DFT results

- ZrTiSe₄ (P4̄m2), at 1.5 GPa: PBEsol change in volume -1.665 %
- In₂SeS (P3m1), at 3 GPa: PBE+D3(BJ) change in volume -7.734 %